Calculations on CaGeSe2O8 (space group R-3m) with HSE06+BSE yield an exciton binding energy (lowest direct state) of 0.893 eV, an energy of the lowest optically active exciton of 3.505 eV and a BSE refractive index at 589 nm of 2.096.

With HSE06+BSE, we obtain for strontium peroxide (SrO2) (space group Pnma) ((001) plane strained biaxially by +0.8%) an exciton binding energy (lowest direct state) of 2.568 eV.

Calculations on InGaWO6 (space group P-31c) (-1.5% uniaxial strain along [0001]) with HSE06+BSE yield an exciton binding energy (lowest direct state) of 0.618 eV, an energy of the lowest optically active exciton of 3.728 eV and a BSE refractive index at 589 nm of 2.389.

Calculations on CdI2-type silicon disulfide with HSE06+BSE yield an exciton binding energy (lowest direct state) of 0.343 eV.

Calculations on bismuth oxyfluoride (BiOF) (space group R-3m) with HSE06+BSE yield an exciton binding energy (lowest direct state) of 0.400 eV and a BSE refractive index at 589 nm of 2.365. Measurements on BiOF (zavaritskite, P4/nmm) find a refractive index of 2.213 (at 589 nm).

With HSE06+BSE, we obtain for fcc Ar (space group Fm-3m) (at 6 GPa) an exciton binding energy (lowest direct state) of 1.407 eV, an energy of the lowest optically active exciton of 9.673 eV and a BSE refractive index at 589 nm of 1.588. In experiments on Ar (fcc, Fm-3m) at ambient pressure, the exciton binding energy is 2.36 eV (Wannier series Rydberg, fitted for n >= 2). In experiments on Ar (solid, Fm-3m) at ambient pressure, the refractive index is 1.29 (at 488 nm, 60 K).

With HSE06+BSE, we obtain for KAgZn2F6 (space group P4/mmm) an exciton binding energy (lowest direct state) of 2.464 eV.

Calculations on sodium chloride (NaCl) (space group R3m) with HSE06+BSE yield an exciton binding energy (lowest direct state) of 1.349 eV, an energy of the lowest optically active exciton of 4.879 eV and a BSE refractive index at 589 nm of 1.618. When NaCl (Fm-3m) is measured, the exciton binding energy is 900 meV, or 0.9 eV (Frenkel exciton). When NaCl (halite, cubic, Fm-3m) is measured, the refractive index is 1.544 (at 589 nm).